Computed values

With BEEF-vdW on rev-vdW-DF2 geometries, we obtain for an ordered monolayer of the thiol C11H22S (R-SH → RS* + H*, R = undec-10-enyl, H* on a surface anion) on bare Cu2O(111) (3.23 molecules per nm², 1 per cell) (remark: this kind of calculation missed its lab check; such changes were mostly too negative; a non-stoichiometric surface may be more stable; includes a rearrangement of the surface) a ΔΦ (vacuum level shift, no band bending) of -1.06 eV.